1. VCrFeAl (F-43m, cubic): r2SCAN mean Bader charge on vanadium atoms 0.74 e, mean Bader charge on chromium atoms -0.35 e, mean Bader charge on iron atoms -1.62 e, mean Bader charge on aluminum atoms 1.24 e